Simulation summary

When an isolated sheet of GeSb$_{2}$Se$_{4}$ is calculated with PBEsol (remark: doubtful), the electron affinity is 4.78 eV.

When a sheet of HfSSe (+0.8% uniaxial strain along a shortest lattice vector) is calculated with PBE, the electron affinity is 4.99 eV.

We ran HSE06@PBE on an isolated sheet of ordered W$_{0.5}$Mo$_{0.5}$Se$_{2}$ (isotropic in-plane strain of -1.6%) and found that its electron affinity is 3.29 eV.

We ran optB88-vdW on an isolated sheet of CuGaBr$_{4}$ (isotropic in-plane strain of +1%) and found that its electron affinity is 5.19 eV.

When an isolated sheet of ordered WS$_{1.5}$Se$_{0.5}$ (uniaxial ε = +1.5% along the shortest lattice translation) is calculated with HSE06@PBE (remark: doubtful), the electron affinity is 3.12 eV.

When a sheet of Hf2Ti2S4TeSe3 is calculated with revPBE (remark: doubtful), the electron affinity is 5.26 eV.

When an isolated sheet of NiBr$_{2}$ is calculated with PBEsol, the electron affinity is 5.16 eV.

We ran PBEsol on an isolated sheet of HfZrS$_{2}$Se$_{2}$ (isotropic in-plane strain of +2%) and found that its electron affinity is 5.16 eV.

When an isolated sheet of MoSSe is calculated with r2SCAN (remark: doubtful), the electron affinity is 4.64 eV.

When an isolated sheet of BiSbS$_{3}$ (with the lattice vectors of BiSbSe$_{3}$) is calculated with PBE (remark: doubtful), the electron affinity is 5.75 eV.

When an isolated sheet of PtSSe is calculated with PBEsol (remark: doubtful), the electron affinity is 4.85 eV.

When an isolated sheet of Bi$_{2}$InSbS$_{6}$ is calculated with r2SCAN+D3(BJ) (remark: doubtful), the electron affinity is 4.72 eV.